Calculated properties

TaSi₂(101̄2)-Si surface carrying an atomic Ta adlayer, supercell area of 1.53 nm²
functional: rev-vdW-DF2
remark: not checked against measurements; the surface itself rearranges; may be far too high, as forms that rebuild the surface were set aside
E_form per adsorbate (mean, 17.0 nm⁻², μ_Ta = bulk Ta): 0.35 eV
E_form per adsorbate (mean, 17.7 nm⁻², μ_Ta = bulk Ta): 0.37 eV

CaMgSi₂O₆ with an amorphous structure, reaction Si-O + H2O → Si-OH + H-O of one molecule with one Si-O bond, at the bond with the lowest TS energy found
functional: r²SCAN on r²SCAN+rVV10 geometries
remark: barely checked against measurements; a learned potential made the glass; probably about 0.2 eV too low, to judge by coupled cluster on molecules; the search is unsure in glasses with a metal; includes the molecule's move from another atom, where it may react more easily
activation energy relative to the molecule's lowest-energy state next to the bond: 0.40 eV

nitrogen substituting for oxygen in amorphous indium zinc oxide with In:Zn = 1:1, at an O site originally bonded to Zn at 1.96 Å, In at 2.09 Å, In at 2.14 Å, Zn at 2.22 Å, Fermi level at the conduction band minimum, against ½N2 and ½O2
functional: DD-PBE0
remark: a learned potential made the glass; not checked against measurements, and a related check on crystals missed; one site in one model; includes a lasting rearrangement of the glass
formation energy in charge state +1: 5.14 eV

clean Ru(0001), tricarbonyl(trimethylenemethane)ruthenium adsorbed on a full inhibitor layer of acetic acid (bound by AcOH → C2H3O2* + ½ H2; 7.6 per nm²), less one molecule per cell,, surface cell area 1.57 nm²
functional: optB88-vdW//r²SCAN+rVV10
remark: not checked against measurements; the inhibitors move aside, over an unknown barrier
molecular ΔE_ads (negative for binding): -0.59 eV

a-Ta₂O₅ with an OH site density of 4.7 sites/nm², reaction O-H* + HfCl4 → O-HfCl3* + HCl at a full inhibitor layer of acetic acid (bound by AcOH + OH* → C2H3O2* + H2O; 3.9 per nm²), less one molecule per cell,, 1.27 nm² periodic slab, gas held at 10 Pa
functional: transition-state theory on HSE06-D3(BJ)//r²SCAN+rVV10
remark: not checked against measurements; one patch of a glass that a learned potential made; other bonds change too; the slab has a lower form; with estimated vibrations
log10 of the net turnover frequency in s⁻¹ at 150 °C, neglecting competing reactions: 4.2
log10 of the net turnover frequency in s⁻¹ at 250 °C, neglecting competing reactions: 4.1
log10 of the net turnover frequency in s⁻¹ at 350 °C, neglecting competing reactions: 4.1

Σ43 (761)[-111] symmetric tilt grain boundary in bcc W
functional: r²SCAN
site-to-nucleus distance of the largest interstitial site: 2.04 Å

In-doped 4H-SiC (P6₃mc, 1.0×10²¹ cm⁻³, 2.08% of Si sites substituted), charge-neutral periodic doping, hexagonal site bonded to 4 carbon atoms, cell fixed to the undoped r2SCAN lattice, dopant site symmetry 3m, no spin-orbit interaction
functional: HSE06 on r²SCAN geometries
remark: not checked against measurements; another form is close in energy, and other methods may prefer it; its carriers are neither clearly free nor bound; the valence band edge is ill-defined
doping-induced shift of the lowest level of the split valence band edge (minority spin): -0.305 eV
spectral weight of the lowest VBM-derived level (minority spin): 29 %
doping-induced shift of the second-lowest level of the split valence band edge (minority spin): 0.266 eV
spectral weight of the 2nd-lowest sublevel of the split VB edge for minority spin: 67 %

wurtzite Al0.83Sc0.17N with La on 2.08% of the cation sites, stress-free, one quasi-random Al39Sc8LaN48 cell, single domain
functional: PBEsol
remark: not checked against measurements
piezoelectric coefficient e33: 2.05 C/m²
piezoelectric coefficient e31: -0.69 C/m²
piezoelectric coefficient e15: -0.37 C/m²
e31,f piezoelectric coefficient of a substrate-clamped film: -1.67 C/m²

amorphous InGaZnO_x (In/Ga/Zn molar ratio 1/4/1), Ga atom (bonded to 5 O; 3.69 Å from the defect) at interstitial H (charge +1; as a hydroxyl; nearest metals Ga at 2.4 Å, Ga at 2.6 Å, In at 2.6 Å, Ga at 2.8 Å and Ga at 2.9 Å)
functional: HSE06 on r²SCAN geometries
remark: such values missed their lab check; a learned potential made the glass; includes a lasting rearrangement of the glass
⁷¹Ga C_Q: -21.7 MHz

fluorine interstitial in low-density a-InGaZnO₄ with a density of 4.75 g cm⁻³, site of a twofold-coordinated fluoride anion at charge -1, F–In distances of 2.26 and 2.28 Å, Fermi energy at the conduction band edge, with respect to ½F₂
functional: HSE06
remark: a learned potential made the glass; not checked against measurements; one site in one model
formation energy in charge state -1: -3.45 eV

SiO₂ (amorphous, dried, strained and exposed Si sites, 1.4 free OH/nm²), band of the Si-O stretch of O bonded to Hf and Si (mixed with the Hf-O stretch of O bonded to Hf and Si; one mode per cell) at the reacting site after the step O-H* + HfCl4 → O-HfCl3* + HCl, 1.5 nm² surface cell
functional: rev-vdW-DF2
remark: one small patch, and a learned potential made the glass; the product may have lower forms
⟨d⟩ of the stretching bonds: 1.639 Å

wurtzite AlN with Zn on 8.33% of the cation sites and Si on 8.33% of the cation sites, (0001) film at -2% biaxial strain, one quasi-random Al40Zn4Si4N48 cell, single domain
functional: r²SCAN+rVV10
remark: not checked against measurements
elastic stiffness C11: 435 GPa
elastic stiffness C12: 169 GPa
elastic stiffness C13: 112 GPa
elastic stiffness C33: 437 GPa
elastic stiffness C44: 109 GPa

clean Cu(111), ordered monolayer of the phosphonic acid C12H11O3P (R-PO(OH)2 → RPO3H* + ½ H2, R = biphenyl-4-yl), coverage 4.55 molecules nm⁻², 2 per surface cell
functional: optB88-vdW on rev-vdW-DF2 geometries
remark: this kind of calculation missed its lab check; such changes were mostly too negative; noisy by about 0.05 eV
ΔΦ: -2.05 eV

GaN(0001̄):H, reaction H(g) + H* → H2(g) (abstraction by a radical) at a surface N atom, H on 3 of every 4 surface atoms, 1.05 nm² slab cell
functional: r²SCAN+rVV10
Bader charge of reacting N (TS): -1.31 e

hydrolysis of the Si–O bond in the SiO₂ cluster model Si(OSiH₃)₂F-OSiH₃ by H2O in aqueous solution, neat H₂O, associative path, 3 added explicit H₂O
functional: r²SCAN-D4/SMD//B3LYP-D4
remark: this method missed its lab check
relative Gibbs energy of TS4 (Si-O bond breaking, 25 °C, separated reactants set to zero): 52.1 kJ mol⁻¹
Gibbs energy ΔG of the post-reactive complex relative to the reactants at infinite separation (25 °C): 23.5 kJ mol⁻¹

Ga [Cmcm], (010) top surface, current along [100], single crystal with fully diffuse surfaces
functional: r²SCAN + a Boltzmann size-effect model
remark: not checked against measurements; the lattice has imaginary phonons at 295 K in one or more functionals
ρ(295 K) of a square wire, w = h = 5 nm: 23.7 μΩ-cm
ρ(295 K) of a square wire, w = h = 10 nm: 18.2 μΩ-cm
ρ(295 K) of a square wire, w = h = 20 nm: 15.3 μΩ-cm

Ag [Fm3̄m]
functional: r²SCAN + spin-orbit coupling + Boltzmann transport
electron mean free path at 295 K, ρλ/ρph: 48.6 nm
current-weighted average mean free path of electrons at 295 K: 50.0 nm

InP [F-43m], ordered alloy with Ga on 1 of 8 In sites, neutral In7GaP8 cell of symmetry F-43m, in shear on (111) along [11-2], other stresses relaxed
functional: HSE06 on r²SCAN geometries
remark: on a coarse k-mesh that may miss the band edges
energy gap Eg at the strain where the r2SCAN stress is largest (top of the filled states to bottom of the empty states, vanishing if the solute adds free electrons or holes): 0.10 eV

clean Pt(111), ordered monolayer of the thiol C4H10S (R-SH → RS* + ½ H2, R = butyl)
functional: optB88-vdW on rev-vdW-DF2 geometries
remark: this kind of calculation missed its lab check
surface coverage that minimizes the energy per molecule (out of 3.75, 4.28 and 5): 3.75 molecules/nm²

Si₄O₅N₂ with an amorphous structure, reaction Si-O + H2O → Si-OH + H-O of one molecule with one Si-O bond, single typical site: bond length 1.62 Å, Si under attack with 4 O neighbors, departing O with 2 Si neighbors and a bond angle of 128°
functional: r²SCAN+rVV10
remark: a learned potential made the glass
change in zero-point energy on forming the prereaction complex from the gas-phase molecule and the empty glass: 0.10 eV

HfSiO₄ on (001) silicon, O atom (bonded to 2 Si at 1.70 to 1.72 Å and 1 Hf at 2.47 Å; 0.2 Å into the amorphous HfSiO4 from the interface) in a stack
functional: HSE06
remark: one small model of the interface
IAO partial charge on O in the ground state: -0.87 e

the aqueous reaction SiF(SiH3)3 + H3PO4 → HF + Si(SiH3)3(OP(O)(OH)2), undissociated molecules at 1 mol/L in pure water, no explicit solvent
functional: ωB97M-V/C-PCM//B3LYP-D4
remark: checked against only a few measurements
Gibbs free energy change for the reaction at 25 °C: 30.9 kJ mol⁻¹

3-layer stack of WSi2N4 in AbBcBbA BcCaCcB AbBcBbA stacking, stacking sequence read from the bottom up, capital letters denote anions
functional: r²SCAN+rVV10
van der Waals gap between the facing atomic planes of layers 1 and 2 from the bottom: 2.993 Å
van der Waals gap between the facing atomic planes of layers 2 and 3 from the bottom: 2.993 Å

gas-phase dissociative electron attachment e⁻ + AlCl(NMe2) → AlCl + NMe2⁻
functional: CCSD(T)//ωB97X-D3(BJ)
remark: not checked against measurements
thermodynamic energy threshold E_thr at 0 K: 1.42 eV

gas-phase dissociation SnH(OMe)2⁺ → SnH(OMe) + OCH3⁺ (rearranged)
functional: ωB97M-V//ωB97X-D3(BJ)
remark: not checked against measurements
ΔE of dissociation at 0 K: 1.53 eV

amorphous Si₃N₄ surface with 4.3 NH₂ nm⁻² and 4.3 NH nm⁻², reaction N-H* + HfCl4 → N-HfCl3* + HCl at a full inhibitor layer of benzenethiol (bound by PhSH + NH2* → C6H5S* + NH3; 3.4 per nm²), surface cell area 1.16 nm²
functional: r²SCAN+rVV10
remark: not checked against measurements; its edge-sharing tetrahedra may be unusually reactive; one patch of a glass that a learned potential made; the slab has a lower form
energy of the transition state with respect to the separated reactants: 1.31 eV
ΔE‡ (from the adsorbed state): 1.78 eV
inhibitor-induced shift in transition-state energy (inhibited minus uninhibited surface, each at its best site): 2.60 eV
ΔE, separated reactants → adsorbed products: 1.31 eV
reaction energy from the separated reactants to the separated products: 1.54 eV

gaseous SiH⁺, singlet, cation of: silylidyne radical
functional: ωB97X-D3(BJ)
interatomic distance d(Si-H): 1.511 Å

amorphous In-Ga oxide (In:Ga = 1:1), O atom (neighbours Ga at 1.90 Å (which has 5 O), In at 2.20 Å (5 O), In at 2.23 Å (6 O), In at 2.34 Å (5 O); 3.64 Å from the defect) at an O vacancy holding one H (charge -1; as H on metal; the missing O was bonded to 1 In and 2 Ga; nearest metals Ga at 1.9 Å, Ga at 2.0 Å, In at 2.2 Å, In at 3.1 Å and Ga at 3.2 Å)
functional: r²SCAN
remark: such values missed their lab check; a learned potential made the glass; it may ionize in a larger cell; metals trap two of the electrons, and in HSE06 such forms are almost never as stable as charge +1; the sign means little, as η is near 1
¹⁷O NMR quadrupolar coupling parameter C_Q: 1.55 MHz
η (EFG): 0.96

lone cesium atom on a free-standing one-layer 1H-MoS₂ membrane with a small pore of two neighbouring missing S columns
functional: RPBE on r²SCAN+rVV10 geometries
remark: the same calculation in r2SCAN+rVV10 missed its lab check
E_bind at the most favourable binding site, free-atom reference, positive when bound: 2.69 eV
energy at the penetration transition state, referenced to the free atom: 3.82 eV
energy relative to an adatom on the pristine sheet at its deepest site: -1.31 eV
saddle-point energy for permeation through the sheet, relative to an adatom on the pristine sheet: 5.20 eV

dissociation of gas-phase AlI⁺ into Al⁺ and I
functional: ωB97M-V//ωB97X-D3(BJ)
remark: not checked against measurements
ΔE of dissociation at 0 K: 0.58 eV

gaseous AlMeF2, name: difluoro(methyl)aluminium
functional: ωB97M-V//ωB97X-D3(BJ)
remark: not checked against measurements
EA_ad: 0.28 eV
anion vertical detachment energy: 1.21 eV

SiI₂N(CH₃)₂ adspecies on the Si termination of Mo₃Si(110)
functional: RPBE//rev-vdW-DF2
remark: the same calculation in rev-vdW-DF2 missed its lab check; some starts fell apart, so it may be short-lived
formation energy against CH₄(g), NH₃(g), SiH₄(g), HI(g) and H₂(g): -0.18 eV